Calculations on C₁₆H₁₄Ag₄I₅N (space group Pc) with r2SCAN+rVV10 yield a computed band gap of 1.25 eV.

With HSE06, we obtain for HoTb₂Li₃Se₆ (space group C2/m) (remark: 4f levels left out) a computed band gap of 2.33 eV.

With HSE06, we obtain for NpCaNa₂Se₄ (space group P2/m) a computed band gap of 1.96 eV.

Calculations on ZrSr₂F₈ (space group I4̄2m) with HSE06 yield a computed band gap of 8.81 eV.

With HSE06, we obtain for potassium tetracyanopalladate(II) (space group P2₁/c) a computed band gap of 5.47 eV.

Calculations on Ca2BiVO6 (space group Cmc21) with HSE06 yield a computed band gap of 4.20 eV.

With HSE06, we obtain for C₈H₇NO₂ (space group P2₁) a computed band gap of 3.51 eV.

Calculations on Ga₇Co₅Y (space group Imm2) with r2SCAN yield a computed band gap of 0.00 eV.